Cu2Ti5O12 (P2/c) / r2SCAN+U+rVV10 / volume 11.1 Å³/atom